In₂AsSb (P3m1), +2% isotropic strain within the (0001) plane by PBE → lowest q = 0 optical phonon frequency ν_opt (minus sign if imaginary) 32.85 cm^-1
NaSn₂As₂ (R3̄m), +1% equibiaxial strain in (0001), other strain components zero by PBEsol → density of states within about 0.2 eV of the Fermi energy 0.336 states/eV per atom, strain energy per atom 1.804 meV/atom, average in-plane stress (tensile positive) 1.128 GPa
AlB3As4 (Imm2) by GFN1-xTB (tight binding) (remark: doubtful: it relaxed to a cell whose proportions differ from the given one's by over 8%) → density of states within about 0.2 eV of the Fermi energy 0.191 states/eV per atom
4H-SiC by revPBE → calculated Eg^dir 3.387 eV; vs experimental value: SiC (3C, F-43m): smallest direct gap = 6.0 eV (298 K)
CdSbAlS₄ (I4̄), 1.5 GPa by PBEsol → lattice parameter along the a axis 5.421 Å, c 11.15 Å, mass per unit volume 3.947 g/cm^3, average nearest-neighbour interatomic distance 2.351 Å, shortest S–neighbor distance in the first coordination shell 2.260 Å, maximum distance from S to its first-shell neighbors 2.639 Å
Sb (R3̄) by r2SCAN → mass per unit volume 6.331 g/cm^3, average nearest-neighbour interatomic distance 2.917 Å, lattice parameter along the a axis 11.02 Å, c 7.283 Å, average of the 4 shortest interatomic distances from the Sb site 3.040 Å; vs experimental value: Sb (hexagonal, R-3m): density = 6.69 g/cm³ (293 K)
CoPd₃B₂ (Fmm2) by PBE → mass per unit volume 9.845 g/cm^3, average nearest-neighbour interatomic distance 2.277 Å, lattice parameter along the a axis 4.706 Å, length of lattice vector b 7.595 Å, c 7.546 Å, average of the 15 shortest interatomic distances from the Pd site 2.686 Å
wurtzite GaN (P63mc), +1.5% biaxial strain in the (0001) plane by Tersoff (force field) → strain energy per atom 6.622 meV/atom, average in-plane stress (tensile positive) 6.099 GPa
HgTe (P3221), +2% biaxial strain in the (0001) plane, other dimensions held by PBE → lowest q = 0 optical phonon frequency ν_opt (minus sign if imaginary) 17.87 cm^-1
Ga₆AlP₃As₄ (R3m), -1.5% [112̄0] uniaxial strain by PET-OMat-S (machine-learned potential) → volume 22.3 Å3/atom
HfTaC₂ (P4/mmm) by r2SCAN → volume 11.7 Å3/atom
PbGeP₂ (P3m1) by PET-OMAD-S+D3(BJ) (machine-learned potential) (remark: doubtful: the cell is unstable against strain in DFT) → elastic tensor component C11 78.32 GPa, elastic tensor component C12 26.73 GPa, elastic tensor component C13 7.92 GPa, elastic tensor component C33 61.02 GPa, elastic tensor component C44 -11.52 GPa
Ge4S3Se5 (C2), +2% biaxial strain in the (001) plane by LDA (remark: doubtful) → hole effective mass (harmonic mean over directions) 1.813 m_e
TiSe (P63/mmc), +2.4% biaxial strain in the (0001) plane, other dimensions held by SevenNet-l3i5 (machine-learned potential) (remark: without LO-TO splitting) → highest Γ-point phonon frequency 177 cm^-1
GaAlSb₂ (R3m), shear strain of +3.38% between the [11̄00] and [112̄0] directions by r2SCAN → calculated VBM–CBM gap 0.53 eV
GeSi₃ (P4̄m2) by r2SCAN → volume 20.8 Å3/atom